At the HSE level, Al-site Co (Co_Al) in B3 AlAs (with the pure elements as reservoirs) (remark: a hybrid suits this metal reservoir poorly; not checked against measurements) shows a defect formation energy E^f for a mid-gap Fermi level of 1.14 eV, a lowest-formation-energy charge state at midgap of -1 e, a charge-state 0 formation energy (EF at the VB maximum) of 1.82 eV and a charge-state -1 formation energy (EF at the VB maximum) of 2.18 eV.